DFT results

ScCoGe<sub>2</sub> in Pbam, #55 was studied in r²SCAN, where its magnetic moment equals 0.05 Bohr magnetons per atom.
Within r²SCAN, Am<sub>2</sub>SiO<sub>4</sub>(CO<sub>3</sub>) in P-1, #2 is found to have an absolute value of the spin moment μ<sub>S</sub> at the Am site (SOC included) of 5.30 Bohr magnetons and a net spin moment μ<sub>S</sub> from a spin-orbit calculation of 11.67 μB per formula unit.
Within r²SCAN, TiVAl<sub>2</sub> in I4/mmm, #139 is found to have a NN Al–Al separation of 2.77 Å and a Ti–V nearest-neighbor distance of 2.77 Å.
Ag<sub>2</sub>F<sub>5</sub> in C2/c, #15 was studied in r²SCAN, where its magnetic moment equals 0.00 Bohr magnetons per atom.